[r²SCAN] In5Fe2Hf4 (No. 10): DOS(E_F) (with SOC) = 0.41 per eV per atom
[r²SCAN] Pd2TeO6 (P42/mnm): average Bader charge of Pd = 1.41 e, average Bader charge of Te = 3.11 e, average Bader charge of O = -0.99 e
[r²SCAN] V3Ge (P4/mmm): ε_1 at 633 nm = 2.6, absorptive part ε_2 of the complex permittivity for 633 nm light = 32
[r²SCAN] GdTaSi (P4/nmm): Gd-5d N(E_F) per eV per Gd atom = 0.22, Gd-4f N(E_F) per eV per Gd atom = 0.005, Ta-5d N(E_F) per eV per Ta atom = 0.42, Si-3p N(E_F) per eV per Si atom = 0.048
[HSE] titanite-type MnSi2O5: maximum magnitude of the atomic-sphere moment μ(Mn) = 4.20 Bohr magnetons
[r²SCAN] Zn15Cu2Hf2 (No. 166): volume per atom = 14.3 Å3/atom
[r²SCAN] Y2Ni4ZnAs3 (P-4m2): elastic stiffness constant C11 = 219 GPa, elastic stiffness constant C12 = 69.8 GPa, elastic stiffness constant C13 = 116 GPa, elastic stiffness constant C33 = 188 GPa, elastic stiffness constant C44 = 66.6 GPa, elastic stiffness constant C66 = 46.8 GPa
[r²SCAN] Mg3IrSn3 (P63/mmc): volume per atom = 21.3 Å3/atom
[r²SCAN] PdNi3TiZr2As4 (No. 6): ω_p = 0.89 eV, Fermi velocity v_F (rms) = 1.85 ×10⁵ m/s, figure of merit ρ_0λ = 123 ×10⁻¹⁶ Ω m², smallest intraband plasma frequency = 0.65 eV, Drude plasma energy (maximum over directions) = 1.05 eV, product of bulk resistivity and mean free path (ρ_0λ) along the optimal axis = 85.6 ×10⁻¹⁶ Ω m²
[r2SCAN+rVV10] LiCa2PaS5 (Cmc21): closest Li–S contact distance = 2.38 Å, closest Pa–S contact distance = 2.57 Å, closest Ca–S contact distance = 2.77 Å
[r²SCAN] rutile-type PdF2 (No. 136): K/G = 5.20, v_l = 4.70 km s⁻¹, shear-wave speed c_s = 1.84 km s⁻¹, average speed of sound = 2.08 km s⁻¹, Θ_D = 257 K, κ_ph,min = 0.80 W/(m K)
[r²SCAN] AlZn (No. 166): bare conduction-electron plasma energy E_p = 10.44 eV, smallest eigenvalue of the unscreened plasma frequency tensor = 10.11 eV, lowest plasmon energy ħω_pl = 14.29 eV, −Re(ε)/Im(ε) at a wavelength of 633 nm = 1.2, solar energy absorption of an opaque layer = 13 %, daylight transmittance of a 10 nm film = 8 %
[r²SCAN] CuHf2N (No. 63): volume per atom = 14.4 Å3/atom
[r2SCAN+rVV10] CsAgZnS2 (Cmme): closest Ag–S contact distance = 2.37 Å, closest Zn–S contact distance = 2.37 Å, closest Cs–S contact distance = 3.55 Å
[r²SCAN] USm2Ca3P6 (No. 12): closest U–P contact distance = 2.68 Å, closest Sm–P contact distance = 2.88 Å, closest Ca–P contact distance = 2.90 Å
[r²SCAN] Zn2Cu2MgLa (No. 164): principal component of the electric field gradient at the lanthanum site = -7.53 ×10²¹ V/m², η_Q(La) = 0.00, modulus of the lanthanum nuclear quadrupole coupling e²Qq/h = 37.5 MHz, highest-frequency La NQR line = 8.03 MHz, principal component of the electric field gradient at the magnesium site = 0.53 ×10²¹ V/m², η_Q(Mg) = 0.00